ordered MnAs<sub>0.5</sub>Sb<sub>0.5</sub> (No. 187), Bi substituting for Sb, 25% Bi substitution by PBEsol+DMFT -> maximum dynamically screened moment of a d shell in the paramagnetic state 2.778 μB, largest instantaneous d-shell magnetic moment 3.100 μB